First-principles data

| Crystal | Case | Theory | Remark | Result |
|---|---|---|---|---|
| clean (-111) surface of monoclinic HfO<sub>2</sub> | ordered monolayer of the thiol C4H10S (R-SH → RS* + H*, R = butyl, H* on a surface anion), coverage 4.58 molecules nm⁻², 2 per surface cell | BEEF-vdW on rev-vdW-DF2 geometries | this kind of calculation missed its lab check; such changes were mostly too negative; protons moved, so the layer isn't quite the equation's product | change in work function on coating (the step in the vacuum level, with no band bending) -0.68 eV |
| bare Cu(100) | ordered monolayer of the carboxylic acid C5H10O2 (R-COOH → RCOO* + ½ H2, R = butyl), 3.94 molecules per nm², 1 per cell | rev-vdW-DF2 | this kind of calculation missed its lab check; such changes were mostly too negative | change in work function on coating -0.84 eV |
| bare rutile TiO2(110) | ordered monolayer of the thiol C8H18S (R-SH → RS* + H*, R = octyl, H* on a surface anion), coverage 5.23 molecules nm⁻², 2 per surface cell | BEEF-vdW on rev-vdW-DF2 geometries | this kind of calculation missed its lab check; sensitive to the slab's thickness; such changes were mostly too negative; not every molecule is bonded to the surface; protons moved, so the layer isn't quite the equation's product | change in work function on coating (the step in the vacuum level, with no band bending) -1.55 eV |
| bare W(110) | ordered monolayer of the phosphonic acid C4H11O3P (R-PO(OH)2 → RPO3H* + ½ H2, R = butyl), 3.54 molecules per nm², 1 per cell | optB88-vdW on rev-vdW-DF2 geometries | this kind of calculation missed its lab check; such changes were mostly too negative; noisy by about 0.05 eV | change in work function on coating -2.21 eV |
| alpha-phase Al<sub>2</sub>O<sub>3</sub> with a clean exposed (0001) plane | ordered monolayer of the amine C6H7N (R-NH2 → RNH2*, R = phenyl), coverage 3.41 molecules nm⁻², 2 per surface cell | r2SCAN+rVV10 on rev-vdW-DF2 geometries | this kind of calculation missed its lab check; such changes were mostly too negative | change in work function on coating (the step in the vacuum level, with no band bending) -1.82 eV |